compound	symmetry	theory	result
MgPbSeTe	R3m, no. 160	DFT-PBEsol	mass per unit volume 6.755 g/cm3; ⟨d_NN⟩ 2.909 Å; cell parameter a 4.214 Å; c-axis lattice parameter 21.00 Å; mean distance d_avg of the 6 nearest atoms from the Mg site 2.882 Å
MoSiC2	P-4m2	DFT-PBEsol	mass per unit volume 5.300 g/cm3; ⟨d_NN⟩ 1.934 Å; cell parameter a 3.117 Å; c-axis lattice parameter 4.774 Å; mean distance d_avg of the 4 nearest atoms from the Mo site 2.026 Å
AgNa7O4	R-3m	DFT-PBEsol	mass per unit volume 2.281 g/cm3; ⟨d_NN⟩ 2.121 Å; cell parameter a 7.159 Å; c-axis lattice parameter 16.37 Å; mean distance d_avg of the 2 nearest atoms from the Na site 2.163 Å
scandium niobate (ScNbO4)	P-4m2, no. 115	DFT-PBEsol	mass per unit volume 5.360 g/cm3; ⟨d_NN⟩ 2.006 Å; cell parameter a 3.481 Å; c-axis lattice parameter 5.159 Å; mean distance d_avg of the 4 nearest atoms from the Sc site 2.044 Å